initially unpassivated cubic TaN(100) with hydrogen adsorbed to an areal density of 1.3 atoms/nm², surface area of 0.77 nm² per cell by r²SCAN+rVV10 (remark: from a provisional projection; the starting surface has a lower form) => mean H-Ta ICOHP (added H bonded to 1 Ta) -4.01 eV, mean H-Ta bond order ICOBI (added H bonded to 1 Ta) 0.74